{"compound": "Ga2In2AsP2Sb", "space_group": "P2, monoclinic", "system": "+1% biaxial strain parallel to (100)", "method": "MACE-MPA-0 (machine-learned potential)", "wavenumber of the lowest-lying optical phonon at the Brillouin zone centre (negative if imaginary) [cm-1]": 55.52}
{"compound": "AlCu", "space_group": "Pm-3m, cubic", "system": "+1.6% biaxial strain parallel to (001)", "method": "HSE06", "wavenumber of the lowest-lying optical phonon at the Brillouin zone centre (negative if imaginary) [cm-1]": 238.2}
{"compound": "InCr2B2", "space_group": "Cmmm, orthorhombic", "system": "uniaxial [010] strain of +1.5%", "method": "PBEsol", "wavenumber of the lowest-lying optical phonon at the Brillouin zone centre (negative if imaginary) [cm-1]": 108.2}
{"compound": "CsCl-type FeCo", "system": "(111) plane strained biaxially by -3%, remaining dimensions unchanged", "method": "PBEsol", "wavenumber of the lowest-lying optical phonon at the Brillouin zone centre (negative if imaginary) [cm-1]": 259.7}
{"compound": "Al5As2P3", "space_group": "R3m, rhombohedral", "method": "PBEsol", "wavenumber of the lowest-lying optical phonon at the Brillouin zone centre (negative if imaginary) [cm-1]": 58.06, "average high-frequency dielectric constant": 8.756, "directionally averaged long-wavelength refractive index": 2.959, "birefringence (ne − no)": -0.002}
{"compound": "BiScO4", "space_group": "C2/c, monoclinic", "method": "SevenNet-l3i5 (machine-learned potential)", "wavenumber of the lowest-lying optical phonon at the Brillouin zone centre (negative if imaginary) [cm-1]": 90.53}
{"compound": "TaTi2Ge6", "space_group": "C222, orthorhombic", "method": "PBEsol", "wavenumber of the lowest-lying optical phonon at the Brillouin zone centre (negative if imaginary) [cm-1]": 92.11, "λe-ph": 0.264, "electronic mean free path at T = 300 K [nm]": 10.96}
{"compound": "VGdO4", "space_group": "P4/nbm, tetragonal", "system": "uniaxial [110] strain of -3%", "method": "HSE06", "wavenumber of the lowest-lying optical phonon at the Brillouin zone centre (negative if imaginary) [cm-1]": 104.9}
{"compound": "Al2MgTe4", "space_group": "I-4, tetragonal", "method": "PET-OMat-S (machine-learned potential)", "wavenumber of the lowest-lying optical phonon at the Brillouin zone centre (negative if imaginary) [cm-1]": 56.65, "κl,avg (300 K) [W/(m K)]": 3.942, "300 K lattice thermal conductivity (LTC) transverse to the c axis [W/(m K)]": 3.638, "κL,c(300 K) [W/(m K)]": 4.550, "Tr(κL)/3 at 300 K with zero isotopic mass variance [W/(m K)]": 4.053}
{"compound": "VTi3CN3", "space_group": "P4mm, tetragonal", "method": "PET-MAD-S 1.6 (machine-learned potential)", "wavenumber of the lowest-lying optical phonon at the Brillouin zone centre (negative if imaginary) [cm-1]": 138.9}
{"compound": "AgScSSe", "space_group": "Cm, monoclinic", "method": "r2SCAN", "wavenumber of the lowest-lying optical phonon at the Brillouin zone centre (negative if imaginary) [cm-1]": 51.88}
{"compound": "AgPtTi", "space_group": "I4mm, tetragonal", "system": "keeping the TiNiAg lattice", "method": "r2SCAN", "wavenumber of the lowest-lying optical phonon at the Brillouin zone centre (negative if imaginary) [cm-1]": 163.1}